Computed values

At the r2SCAN+rVV10 level, a (0 0 1) slab of C₉H₈MnO₆ (P2₁, No. 4) (2 H (out of C₂H₃) termination above 2 C (out of C₂H), CH, C, H (out of C₂H), C₂H (out of C₂H₃) and CHO) shows an energy per unit area to cleave the crystal of 20.0 meV/Å^2 and a directionally averaged tensile surface stress of 0.1 N/m.

At the r2SCAN level, a (0 1 0) slab of PdAu₂F₈ (P2₁/c, No. 14) (F termination above Au) shows a calculated forbidden gap width at the crystal surface of 1.59 eV.

At the r2SCAN level, a (3 3 1) slab of LiAuSb (F4̄3m, No. 216) (Li termination above Au and, on the other side, Sb termination above Au) shows an average surface formation energy of 0.28 J/m^2 and a mean direction-averaged surface stress (tensile positive) of 0.2 N/m.

At the r2SCAN+rVV10 level, a random alloy of Cd0.938Sn0.062S (P63mc) shows an average volume per atom of 25 Å³ per atom.

According to PBE0, an O vacancy neighboring a Si vacancy in ZrSiO₄ (zirconium silicate) (I4₁/amd, No. 141) (remark: the host may rearrange around v_O–v_Si(+1); v_O–v_Si can rearrange into a lower defect; the host may rearrange around v_Si(-1); v_Si can rearrange into a lower defect) has a binding energy of the complex (V_O•• + V_Si′ -> (V_O-V_Si)•, energy cost of separating the pair) of 4.15 eV.

According to HSE06, Bi on the Te site in BiScTe₃ (R3m, No. 160) (3a position with (x, y, z) = (0, 0, 0.39)) has an ε(0/-1) − E_v of 0.00 eV and an E_c − ε(0/-1) of 1.29 eV.

At the HSE06 level, a (1 0 0) slab of MgV₃O₇ (Pnma, No. 62) (Mg termination above 2 O, O and 2 V, from the bulk band edges) shows a valence band maximum below the vacuum level of 5.5 eV.

At the r2SCAN with HSE06 band edges level, a Si substitutional on P in skutterudite CeFe₄P₁₂ (at the chemical potential limit most favorable to the defect) shows an E_f(q = 0, E_F = E_VBM) of 1.26 eV and an E_f(q = -1, E_F = E_VBM) of 1.27 eV.